Simulation summary

[hybrid DFT (HSE06)] PdRh₂ [I4/mmm, no. 139], (100) face, 4.0 Å film (remark: doubtful: the k-mesh, or the interpolation on it, may be too coarse): density of states within about 0.2 eV of the Fermi level = 0.778 states/eV per atom
[hybrid DFT (HSE06)] GaPtBa₂ [R3m, no. 160], (11-20) face, 4.5 Å film: density of states within about 0.2 eV of the Fermi level = 0.562 states/eV per atom
[hybrid DFT (HSE06)] PdHfAs [P-62m, no. 189], (10-10) face, 23.0 Å film: density of states within about 0.2 eV of the Fermi level = 0.459 states/eV per atom
[DFT (r2SCAN)] Ga₃ZnCa [I-4m2, no. 119]: density of states within about 0.2 eV of the Fermi level = 0.193 states/eV per atom